1. Cu3Pt12W (space group P4/mmm): EAM (force field) elastic modulus C44 84.94 GPa, Poisson's ratio (Hill) 0.380
2. L12 GaNi3: DFT (PBEsol) lattice parameter a 3.529 Å, calculated density 9.286 g/cm3, mean nearest-neighbour (NN) spacing 2.495 Å, mean nearest-neighbour (NN) distance of nickel for a coordination number of 12 2.495 Å; vs experimental value: a = 3.576 Å (Cu3Au type)
3. AlNdSiGe (space group P3m1): MACE-MPA-0 (machine-learned potential) ΔE_f -0.48 eV per atom
4. Ru2LaSb2, film, in (101) orientation,, ≈8-Å-thick layer with the outermost Sb substituted by As, indices in the ordered crystal's lattice basis: DFT (PBEsol) theoretical bandgap energy 0.00 eV
5. Na3TlI4 (space group Cmmm): DFT (LDA) (remark: doubtful: it includes the strain energy of another functional's geometry) ΔE_f -1.33 eV per atom
6. TaWMo2N4 (space group C2), neutral Ta-on-Mo antisite (site 2 of 2), 24-atom cell, from the pure elements: hybrid DFT (HSE06) (remark: doubtful: it includes the strain energy of another functional's geometry) formation enthalpy -2.21 eV
7. Al3GaCu4Y2 (space group P-4m2), Ge_Ga, 1 in every 4 substituted: DFT (PBEsol) DOS within ~0.4 eV of E_F 0.475 states/eV per atom
8. rock-salt indium(III) arsenide, Bi_As, 1 in every 16 substituted: r2SCAN+SOC (remark: doubtful) DOS within ~0.4 eV of E_F 0.498 states/eV per atom
9. SnIn3Au4Sb4 (space group Cm), neutral In_Sb (site 2 of 4), supercell size: 36 atoms, reference: pure elements: DFT (r2SCAN) formation enthalpy -0.71 eV
10. GaZn3YLa3 (space group R3m): DFT (r2SCAN) calculated density 6.265 g/cm3, mean nearest-neighbour (NN) spacing 3.179 Å, lattice parameter a 5.236 Å, lattice parameter c 25.84 Å, mean nearest-neighbour (NN) distance of lanthanum for a coordination number of 8 3.224 Å, mean nearest-neighbour (NN) distance of yttrium for a coordination number of 8 3.188 Å
11. TaRb2F2Br4 (space group C2/m), Se_Br (site 2 of 2), 1 in every 16 substituted: DFT (r2SCAN) DOS within ~0.4 eV of E_F 0.253 states/eV per atom
12. In4BaGe2 (001) surface (space group P42/mnm), film thickness 4.5 Å: DFT (r2SCAN) surface energy σ 0.46 J/m²